Au3Cu3Pt2 (space group No. 71) by r2SCAN meta-GGA → mean Bader basin volume V_Bader of Pt 16.6 Å³, mean Bader basin volume V_Bader of Cu 10.9 Å³, mean Bader basin volume V_Bader of Au 17.5 Å³
Y2ScP3 (space group I4/mmm) by r2SCAN meta-GGA → perceptual lightness L* 68, a* 1, b* value 2, metric chroma C*_ab 2